Relaxed structures from a DFT study of these cases:
- tricarbonyl(trimethylenemethane)ruthenium adsorbed on a full inhibitor layer of phenylphosphonic acid (bound by PhPO3H2 + OH* → PC6H6O3* + H2O; 3.4 per nm²) on amorphous SiO2 with 4.1 OH per nm²
- the reaction [C6H6O3P]* + Ru(tmm)(CO)3 → [C6H6O3P]Ru(tmm)(CO)2* + CO (Ru(tmm)(CO)3 = tricarbonyl(trimethylenemethane)ruthenium) at a full inhibitor layer of phenylphosphonic acid (bound by PhPO3H2 + OH* → PC6H6O3* + H2O; 3.4 per nm²) on amorphous SiO2 with 4.1 OH per nm²
- the reaction O-H* + Ru(tmm)(CO)3 → O-Ru(CO)3(tmm·H)* (Ru(tmm)(CO)3 = tricarbonyl(trimethylenemethane)ruthenium) at a full inhibitor layer of phenylphosphonic acid (bound by PhPO3H2 + OH* → PC6H6O3* + H2O; 3.4 per nm²) on amorphous SiO2 with 4.1 OH per nm²
- the reaction Ru(tmm)(CO)3 → Ru(tmm)(CO)2* + CO (Ru(tmm)(CO)3 = tricarbonyl(trimethylenemethane)ruthenium) at a full inhibitor layer of phenylphosphonic acid (bound by PhPO3H2 + OH* → PC6H6O3* + H2O; 3.4 per nm²) on amorphous SiO2 with 4.1 OH per nm²
- tricarbonyl(trimethylenemethane)ruthenium adsorbed on a full inhibitor layer of phenylphosphonic acid (bound by PhPO3H2 + OH* → PC6H6O3* + H2O; 3.4 per nm²), less one molecule per cell, on amorphous SiO2 with 4.1 OH per nm²
- the reaction O-H* + Ru(tmm)(CO)3 → O-Ru(CO)3(tmm·H)* (Ru(tmm)(CO)3 = tricarbonyl(trimethylenemethane)ruthenium) at a full inhibitor layer of phenylphosphonic acid (bound by PhPO3H2 + OH* → PC6H6O3* + H2O; 3.4 per nm²), less one molecule per cell, on amorphous SiO2 with 4.1 OH per nm²
- the reaction [C6H6O3P]* + Ru(tmm)(CO)3 → [C6H6O3P]Ru(tmm)(CO)2* + CO (Ru(tmm)(CO)3 = tricarbonyl(trimethylenemethane)ruthenium) at a full inhibitor layer of phenylphosphonic acid (bound by PhPO3H2 + OH* → PC6H6O3* + H2O; 3.4 per nm²), less one molecule per cell, on amorphous SiO2 with 4.1 OH per nm²
- the reaction Ru(tmm)(CO)3 → Ru(tmm)(CO)2* + CO (Ru(tmm)(CO)3 = tricarbonyl(trimethylenemethane)ruthenium) at a full inhibitor layer of phenylphosphonic acid (bound by PhPO3H2 + OH* → PC6H6O3* + H2O; 3.4 per nm²), less one molecule per cell, on amorphous SiO2 with 4.1 OH per nm²

They can include metastable forms and reference structures, such as a clean host or a free molecule. Learned potentials proposed many of the starting structures, and made any amorphous part.

A slab (C30H38O70P4RuSi29), relaxed in r2SCAN+rVV10 with the first 34 atoms held:
172
Lattice="12.0481 0 0 -0.1842 12.0409 0 0 0 30" pbc="T T F"
H 6.495 8.504 6
H 1.397 2.37 6.221
H 5.891 4.253 6.189
H 11.44 11.547 6.236
O 0.269 11.591 6.618
O 0.771 2.226 6.933
O 8.161 3.645 7.092
H 10.633 4.226 7.212
Si 6.606 3.958 7.436
Si 6.571 8.685 7.449
Si 0.771 0.764 7.654
O 7.192 10.182 7.744
H 2.94 4.14 7.884
Si 9.444 3.98 8.027
O 5.941 2.668 8.148
O 7.549 7.546 8.092
O 5.076 8.57 8.086
O 2.237 0.405 8.21
O 6.488 5.182 8.481
O 9.145 0.083 8.704
O 11.695 0.874 8.784
O 9.067 5.368 8.81
O 3.884 10.753 8.875
O 9.703 2.679 8.951
Si 7.654 6.183 8.968
Si 7.948 10.878 9.001
Si 3.326 0.06 9.346
Si 10.2 1.178 9.301
Si 4.285 9.267 9.312
O 8.806 9.659 9.647
O 2.968 8.441 9.835
O 6.863 11.426 10.101
O 5.329 9.28 10.562
O 2.308 11.819 10.685
Si 3.017 4.299 9.332
O 3.035 5.893 9.48
O 4.476 1.158 9.659
Si 5.37 2.508 9.675
O 4.38 3.734 9.998
O 1.788 3.612 10.137
O 7.304 6.455 10.517
Si 2.852 7.027 10.584
O 6.516 2.595 10.842
O 10.336 1.1 10.902
Si 9.178 9.462 11.215
O 1.407 6.806 11.283
O 11.706 3.283 11.536
O 10.65 10.028 11.452
O 4.127 7.046 11.603
Si 1.272 3.334 11.651
O 9.006 7.951 11.745
Si 7.095 11.485 11.706
O 9.024 3.159 11.813
Si 10.447 2.357 11.932
Si 4.966 8.413 11.925
Si 7.6 2.405 12.047
Si 7.655 7.071 11.959
Si 1.986 0.315 12.116
O 7.982 0.835 12.068
O 8.134 10.322 12.112
O 1.951 1.946 12.186
O 0.288 11.866 12.302
O 6.412 7.975 12.505
O 1.666 4.59 12.621
Si 1.16 6.134 12.746
Si 11.429 10.619 12.734
O 5.845 11.353 12.724
O 3.989 9.305 12.846
H 4.176 3.235 12.934
O 7.913 5.914 13.043
O 0.332 9.394 13.173
O 11.689 6.153 13.324
O 2.719 11.658 13.258
O 10.771 1.801 13.406
H 5.341 5.324 13.5
O 7.092 2.697 13.56
O 1.918 7.188 13.739
O 10.363 11.212 13.83
Si 3.343 10.314 13.939
C 4.168 3.59 13.957
C 4.823 4.77 14.273
Si 1.136 8.526 14.284
H 7.819 10.051 14.264
Si 5.932 11.264 14.373
Si 10.349 0.672 14.471
Si 8.487 5.738 14.546
H 3.032 1.923 14.694
O 9.059 4.25 14.705
Si 11.257 6.616 14.842
O 9.669 6.821 14.813
O 2.258 9.527 14.841
O 7.029 10.141 14.811
O 8.844 1.043 14.916
Si 7.426 1.845 14.919
C 3.525 2.854 14.947
O 4.515 10.765 14.939
O 6.324 0.672 15.006
O 5.515 7.788 15.297
O -0.028 7.984 15.265
H 6.156 8.531 15.291
H 9.463 4.084 15.602
C 4.837 5.211 15.597
O 7.352 6.123 15.647
O 11.363 0.751 15.738
O 11.826 5.504 15.88
P 5.907 6.514 16.132
O 7.212 2.76 16.255
C 3.515 3.308 16.259
C 4.169 4.487 16.582
O 0.521 3.366 16.725
H 3.014 2.746 17.035
O 10.127 4.082 17.043
P 11.572 4.487 17.048
H 2.23 0.265 17.128
P 11.389 0.306 17.275
H 0.269 2.52 17.324
H 5.684 9.727 17.432
C 1.7 11.312 17.396
H 7.408 10.379 17.499
C 0.331 11.036 17.466
H 4.211 4.833 17.605
O 5.851 6.666 17.608
O 9.907 7.409 17.551
H 3.677 10.527 17.627
O 9.84 11.716 17.592
H 9.19 0.297 17.719
C 2.617 10.317 17.694
P 7.379 2.344 17.803
C -0.106 9.771 17.845
O 7.994 0.994 17.869
H 10.885 9.563 17.909
H 8.991 3.783 17.968
C 8.842 7.542 17.991
C 6.619 9.816 17.978
O 11.802 1.494 18.077
H 2.083 5.241 18.07
C 0.817 8.78 18.142
C 2.176 9.049 18.063
H 5.451 0.274 18.206
H 2.895 8.266 18.276
O 8.136 3.532 18.446
H 0.462 7.801 18.425
C -0.002 5.214 18.599
C 5.089 1.158 18.72
C 5.826 2.343 18.658
C 1.351 5.471 18.836
Ru 7.238 7.848 18.883
C 5.413 3.465 19.38
H 6.003 4.373 19.353
H 10.053 5.275 19.417
C 6.587 9.743 19.403
H 3.36 0.189 19.538
C 3.926 1.109 19.476
H 4.621 8.834 19.496
C 11.1 5.489 19.587
H 8.724 10.118 19.552
C 1.747 6.037 20.038
C 5.582 8.923 19.988
C 7.892 9.584 19.998
C 4.249 3.405 20.133
C 3.499 2.235 20.172
H 2.793 6.267 20.207
C 7.597 6.567 20.207
H 3.934 4.269 20.704
H 2.589 2.193 20.759
C 11.505 6.043 20.794
C 0.8 6.326 21.015
O 7.876 5.877 21.09
H 5.591 8.771 21.06
H 7.954 9.437 21.07
H 10.765 6.255 21.556
H 1.111 6.772 21.952
